Computed values

Compound & Space group & System & Method & Remark & E_form [eV] \\
\hline
Nb2CN & No. 36 & neutral C-on-N antisite, 32-atom supercell, elemental reference states & DFT (LDA) & doubtful: it includes the strain energy of another functional's geometry & 3.23 \\
V3Cr5 & No. 229 & neutral Cr vacancy defect (next to 2 Cr and 6 V), 32-site supercell, μ_Cr at the Cr-rich limit & DFT (LDA) & doubtful: it includes the strain energy of another functional's geometry & 3.40 \\